DFT results

formula, space group, case, theory, remark, result
trigonal CeLi3Sb2(10-10) slab, P-3m1, 7.9 Å thick film, HSE06, -, total magnetic moment per atom 0.17 μB/atom
TiMnFeAl, F-43m, -, BEEF-vdW, doubtful, R(589 nm) 57.88 %; index of refraction at 589 nm 4.072; extinction coefficient k at 589 nm 3.597; index of refraction at 193 nm 1.696; extinction coefficient k at 193 nm 1.738
tetragonal Au4Rh(101) slab, I4/m, 10.2 Å thick film, optPBE-vdW, doubtful, density of states N(E) averaged over approximately EF ± 0.2 eV 0.850 states/eV per atom
MgFeCr4O8, Imm2, "neutral H interstitial, 28-atom cell", PBEsol, -, density of states N(E) averaged over approximately EF ± 0.4 eV 0.226 states/eV per atom; spin polarization P close to the Fermi level -93.44 %; total magnetization of the cell 7 μB; highest spin moment of any atom 3.089 μB
monoclinic AlIn2As3, C2, "Hg_In (site 3 of 3), dopant: Hg, 12.5%", HSE06, -, computed largest energy gap near the Fermi level 0.849 eV; computed E_gap (HOMO-LUMO) 0.000 eV
CsCr5Se8, C2/m, "neutral Cr vacancy (site 3 of 3), 28-atom cell", HSE06, doubtful, computed largest energy gap near the Fermi level 0.212 eV; computed E_gap (HOMO-LUMO) 0.107 eV; total magnetization of the cell 24 μB; highest spin moment of any atom 3.216 μB
Ti5Rh4Pt, P4/mmm, "(101) surface, 11.4 Å film", PBEsol, -, density of states N(E) averaged over approximately EF ± 0.2 eV 1.075 states/eV per atom
Fe3B4, Immm, "(010) surface, 7.4 Å film", GAM, -, density of states N(E) averaged over approximately EF ± 0.2 eV 0.619 states/eV per atom; spin polarization P close to the Fermi level -50.10 %; highest spin moment of any atom 1.904 μB
orthorhombic NiTiGe(010) slab, Pnma, 5.6 Å thick film, MACE-MPA-0 (machine-learned potential), -, γ_surf 2.03 J/m^2
tetragonal RhIr3(100) slab, I4/mmm, 3.8 Å thick film, HSE06, -, density of states N(E) averaged over approximately EF ± 0.2 eV 1.257 states/eV per atom
monoclinic Al3Zn, C2/m, "Ga_Zn, 1 out of 9", LDA, -, density of states N(E) averaged over approximately EF ± 0.4 eV 0.368 states/eV per atom
PdSn2, Fm-3m, -, PBEsol, doubtful, density of states N(E) averaged over approximately EF ± 0.4 eV 0.375 states/eV per atom
Fe5CoPd4, Pmmm, -, PBEsol, -, E_form 0.01 eV per atom
hexagonal VInSe2(11-20) slab, P-6m2, 6.6 Å thick film, PBEsol+DMFT, -, maximum dynamically screened moment of a d shell in the paramagnetic state 0.605 μB; largest instantaneous d-shell moment m_inst 1.912 μB; m*/m_band 1.431
AlB2-type MgB2, -, "Ga_B, 1 out of 48", r2SCAN, -, substitution energy 2.14 eV
orthorhombic Ni5Rh3Ag, Fmm2, -, HSE06, -, E_form -0.01 eV per atom
trigonal CdMgSe2, P3m1, "As_Se (site 5 of 6), 1 out of 24", HSE06, doubtful: it includes the strain energy of another functional's geometry, substitution energy 3.30 eV
orthorhombic RuNiSrGe2, F222, -, rev-vdW-DF2, doubtful: it includes the strain energy of another functional's geometry, energy relative to the composition-weighted average of SrRu2Ge2 and SrNi2Ge2 in their I4/mmm forms 1.139 meV/atom
FrTlCl3, Fm-3m, -, r2SCAN, -, computed min. direct gap 1.859 eV
tetragonal PdCoTi2, P4/mmm, -, r2SCAN, -, atomic volume 14.4 Å3/atom
tetragonal Cu2Nb3, I4/mmm, "vanadium-on-niobium substitution (next to 2 Cu and 12 Nb), 1 out of 15", MACE-MPA-0 (machine-learned potential), -, substitution energy 0.24 eV
ZrTi4Se10, P-3m1, -, HSE06+D3(BJ), -, density of states N(E) averaged over approximately EF ± 0.4 eV 0.124 states/eV per atom
tetragonal Co2IrHf2(100) slab, P4/mbm, 9.9 Å thick film, PBEsol+SOC, "doubtful: the run may have ended in a false, metastable or unconverged electronic or spin state", density of states N(E) averaged over approximately EF ± 0.2 eV 1.246 states/eV per atom; highest spin moment of any atom 0.001 μB
monoclinic Al3GaIn2N6, Pm, "neutral v_In (site 2 of 2), periodic cell with 24 atoms", HSE06, doubtful, computed largest energy gap near the Fermi level 0.757 eV